{"formula": "amorphous SiO₂ surface with an OH density of 4.1 nm⁻²", "case": "reaction O-H* + MoO2Br2 → O-MoO2Br* + HBr at a full inhibitor layer of (dimethylamino)trimethylsilane (bound by SiMe3(NMe2) + H* → SiC3H9* + C2H7N; 2.8 per nm²), 1.45 nm² periodic slab model", "xc": "rev-vdW-DF2//r2SCAN+rVV10", "remark": "not checked against measurements; one patch of a glass that a learned potential made; the slab has a lower form", "ΔE‡ relative to the separated reactants [eV]": 1.14, "Ea from the adsorbed state [eV]": 1.51, "inhibitor-induced shift in transition-state energy (inhibited minus uninhibited surface, each at its best site) [eV]": 0.99, "energy change of reaction from isolated reactants to adsorbed products [eV]": 0.37, "overall reaction energy, separated reactants to separated products [eV]": 0.62}
{"formula": "Ru (0001), bare", "case": "reaction RuO4 → RuO3* + O* at a full inhibitor layer of 1,2,4-triazole (bound by triazole → C2H3N3*; 3.8 per nm²), less one molecule per cell,, 1.57 nm² periodic slab model", "xc": "optB88-vdW//r2SCAN+rVV10", "remark": "not checked against measurements; from a constrained structure, not a true saddle", "ΔE‡ relative to the separated reactants [eV]": -4.40, "inhibitor-induced shift in transition-state energy (inhibited minus uninhibited surface, each at its best site) [eV]": 0.16}
{"formula": "amorphous TiO2 with 4.1 OH per nm²", "case": "reaction O-H* + TiCl4 → O-TiCl3* + HCl at a full inhibitor layer of butanethiol (bound by BuSH + OH* → C4H9S* + H2O; 2.7 per nm²), 1.46 nm² cell", "xc": "r2SCAN+rVV10", "remark": "not checked against measurements; an unconfirmed saddle; one patch of a glass that a learned potential made", "ΔE‡ relative to the separated reactants [eV]": -0.66, "Ea from the adsorbed state [eV]": 0.93, "inhibitor-induced shift in transition-state energy (inhibited minus uninhibited surface, each at its best site) [eV]": 0.42}
{"formula": "bare TiN(100) slab", "case": "reaction InCp → In* + C5H5* (InCp = (cyclopentadienyl)indium), 1.16 nm² periodic slab model", "xc": "rev-vdW-DF2//r2SCAN+rVV10", "remark": "r2SCAN+rVV10 missed its lab check on barriers; a lower path may exist", "ΔE‡ relative to the separated reactants [eV]": -0.22}
{"formula": "porous organosilicate glass (SiCOH) with a CH3:Si ratio of 2:3 (Si₂₇C₁₈O₄₅H₅₄ model)", "case": "reaction Si-CH3 + HF → Si-F + CH4 of one molecule with one Si-CH3 bond, at one 1.84 Å bond picked for a low transition state, with the attacked Si bonded to O at 1.62, O at 1.62, O at 1.63 and C at 1.84 Å, and the leaving C to H at 1.09, H at 1.10, H at 1.10 and Si at 1.84 Å at angles of 110°, 111° and 111° to the bond", "xc": "r2SCAN+rVV10", "remark": "barely checked against measurements; the glass is a bond-switching model; probably about 0.2 eV too low, to judge by coupled cluster on molecules", "transition-state energy relative to the gas-phase molecule and pristine glass [eV]": 1.25, "barrier to reaction from the molecule's energetically most favourable state beside the bond [eV]": 1.72}
{"formula": "OH- and NH-terminated β-Si₃N₄(0001) (6.0 OH/nm², 6.0 NH/nm²)", "case": "reaction O-H* + Hf(NO3)4 → O-Hf(NO3)3* + HNO3, 1.50 nm² periodic slab model", "xc": "ωB97M-V//r2SCAN+rVV10", "remark": "r2SCAN+rVV10 missed its lab check on barriers; the slab has a lower form", "ΔE‡ relative to the separated reactants [eV]": -0.82}
{"formula": "Mo (110), bare", "case": "reaction Hf(NMe2)4 → C8H23HfN4* + H* (by C-H scission; Hf(NMe2)4 = tetrakis(dimethylamido)hafnium) at a full inhibitor layer of (dimethylamino)trimethylsilane (bound by SiMe3(NMe2) → SiC5H14N* + ½ H2; 2.0 per nm²), less one molecule per cell,, 1.54 nm² periodic slab model", "xc": "r2SCAN+rVV10", "remark": "not checked against measurements", "ΔE‡ relative to the separated reactants [eV]": -2.16, "Ea from the adsorbed state [eV]": 0.32, "inhibitor-induced shift in transition-state energy (inhibited minus uninhibited surface, each at its best site) [eV]": 1.09, "energy change of reaction from isolated reactants to adsorbed products [eV]": -2.88}
{"formula": "amorphous HfO2 with 6.7 OH per nm²", "case": "reaction [C2H5O]* + HfCl4 → Cl* + [C2H5O]HfCl3 at a full inhibitor layer of ethanol (bound by EtOH + OH* → C2H5O* + H2O; 5.9 per nm²), 1.19 nm² cell", "xc": "HSE06-D3(BJ)//r2SCAN+rVV10", "remark": "not checked against measurements; from a constrained structure, not a true saddle; one patch of a glass that a learned potential made; the top may be a constrained point on the way into the layer", "ΔE‡ relative to the separated reactants [eV]": -0.29}
{"formula": "Cu (111), bare", "case": "reaction Ru(dmbd)(CO)3 → Ru(dmbd)(CO)2* + CO* (Ru(dmbd)(CO)3 = tricarbonyl(2,3-dimethylbutadiene)ruthenium) at a full inhibitor layer of pyridine (bound by pyridine → C5H4N* + ½ H2; 4.7 per nm²), 1.48 nm² periodic slab model", "xc": "r2SCAN+rVV10", "remark": "not checked against measurements; from a constrained structure, not a true saddle", "ΔE‡ relative to the separated reactants [eV]": 2.96, "Ea from the adsorbed state [eV]": 3.48}
{"formula": "W (110), bare", "case": "reaction nPrCOOH → C4H7O2* + H* (by C-H scission; nPrCOOH = butanoic acid), 1.13 nm² periodic slab model", "xc": "optB88-vdW//r2SCAN+rVV10", "remark": "r2SCAN+rVV10 missed its lab check on barriers", "ΔE‡ relative to the separated reactants [eV]": -1.24}
{"formula": "Cu2O(100) with 5.6 bridging OH per nm² (a model of copper's native oxide)", "case": "reaction AlMe2(OiPr) → AlMe(OiPr)* + Me* (AlMe2(OiPr) = isopropoxodimethylaluminium), 1.43 nm² cell", "xc": "r2SCAN+rVV10", "remark": "this method missed its lab check on barriers", "ΔE‡ relative to the separated reactants [eV]": -0.82}
{"formula": "SiOₓ glass (x = 1.75, simulated as Si₄₀O₇₀)", "case": "reaction Si-Si + HF → Si-F + H-Si of one molecule with one Si-Si bond, one site selected for a low-lying transition state, d(Si–Si) = 2.29 Å, attacked Si with 3 O and 1 Si neighbors, leaving Si with 3 O and 1 Si, ∠ at the latter = 100°, 109° and 120° from this bond", "xc": "r2SCAN on r2SCAN+rVV10 geometries", "remark": "barely checked against measurements; the glass is a bond-switching model; other bonds change too; probably about 0.2 eV too low, to judge by coupled cluster on molecules", "transition-state energy relative to the gas-phase molecule and pristine glass [eV]": 1.26, "barrier to reaction from the molecule's energetically most favourable state beside the bond [eV]": 1.00}
{"formula": "amorphous Al2O3 with 7.2 OH per nm²", "case": "reaction O-H* + MoO2Cl2 → O-MoO2Cl* + HCl at a full inhibitor layer of tris(dimethylamino)(methyl)silane (bound by SiMe(NMe2)3 + H* → SiC5H15N2* + C2H7N; 1.8 per nm²), 1.11 nm² cell", "xc": "HSE06-D3(BJ)//r2SCAN+rVV10", "remark": "not checked against measurements; one patch of a glass that a learned potential made; other bonds change too; the slab has a lower form", "ΔE‡ relative to the separated reactants [eV]": -0.13, "Ea from the adsorbed state [eV]": 1.14, "energy change of reaction from isolated reactants to adsorbed products [eV]": -0.53, "overall reaction energy, separated reactants to separated products [eV]": -0.30}
{"formula": "H-containing amorphous SiOCN (11 at.% H, simulated as Si₄₀O₄₀N₁₈C₁₀H₁₄)", "case": "reaction Si-O + H2O → Si-OH + H-O of one molecule with one Si-O bond, avg. over 3 typical bond sites", "xc": "r2SCAN on r2SCAN+rVV10 geometries", "remark": "barely checked against measurements; the glass is a bond-switching model; probably about 0.2 eV too low, to judge by coupled cluster on molecules; at some sites the attacked bond doesn't fully break", "transition-state energy relative to the gas-phase molecule and pristine glass [eV]": 1.67, "barrier to reaction from the molecule's energetically most favourable state beside the bond [eV]": 2.13}
{"formula": "Co (0001), bare", "case": "reaction Ru(EtCp)2 → C14H17Ru* + H* (by C-H scission; Ru(EtCp)2 = bis(ethylcyclopentadienyl)ruthenium) at a full inhibitor layer of aniline (bound by aniline → C6H6N* + ½ H2; 2.0 per nm²), less one molecule per cell,, 1.47 nm² periodic slab model", "xc": "rev-vdW-DF2//r2SCAN+rVV10", "remark": "not checked against measurements; an unconfirmed saddle", "ΔE‡ relative to the separated reactants [eV]": -0.58, "Ea from the adsorbed state [eV]": 0.29, "inhibitor-induced shift in transition-state energy (inhibited minus uninhibited surface, each at its best site) [eV]": -0.20}
{"formula": "m-ZrO₂(1̄11) hydroxylated with 4.5 bridging OH nm⁻²", "case": "reaction O-H* + HfCl4 → O-HfCl3* + HCl at a full inhibitor layer of aniline (bound by aniline + OH* → C6H6N* + H2O; 2.3 per nm²), less one molecule per cell,, 1.33 nm² periodic slab model", "xc": "HSE06-D3(BJ)//r2SCAN+rVV10", "remark": "not checked against measurements; from a constrained structure, not a true saddle; the true top may be higher", "ΔE‡ relative to the separated reactants [eV]": -2.28, "Ea from the adsorbed state [eV]": 1.00, "inhibitor-induced shift in transition-state energy (inhibited minus uninhibited surface, each at its best site) [eV]": 0.53}
{"formula": "CaMgSi₂O₆ glass", "case": "reaction Mg-O + H2O → Mg-OH + H-O of one molecule with one Mg-O bond, at one 2.02 Å bond picked for a low transition state and for a low product, with the attacked Mg bonded to 5 O, and the leaving O to 1 Si, 1 Mg and 1 Ca at angles of 88° and 118° to the bond", "xc": "PBE0-D3(BJ) on r2SCAN+rVV10 geometries", "remark": "barely checked against measurements; a learned potential made the glass; other bonds change too; probably about 0.2 eV too low, to judge by coupled cluster on molecules; the search is unsure in glasses with a metal; the attacked bond doesn't fully break; includes a lasting rearrangement of the glass", "transition-state energy relative to the gas-phase molecule and pristine glass [eV]": -0.83}